DFT results

Calculations on monoclinic Cs<sub>2</sub>Ga<sub>2</sub>As<sub>2</sub>O (space group C2/m) with r2SCAN+rVV10 shifted to the HSE06 gap yield a RI at 589 nm (almost normal to the bc plane) of 2.50, an index of refraction at 589 nm for light polarized 9° from the c-axis of 2.83 and a refractive index along the b axis at 589 nm of 3.38.